Crystal & Symmetry & Case & Theory & Result \\
\hline
K2AgBi & Cmcm & - & r2SCAN+rVV10 & CBM effective mass 0.24 mₑ \\
tetragonal CuAlSi2As4 & I-4, tetragonal & temperature: 300, carriers: holes, doping: 18 & r2SCAN's bands with HSE06's correction to the gap (with spin-orbit coupling) & calculated band gap in the presence of spin-orbit coupling 1.37 eV \\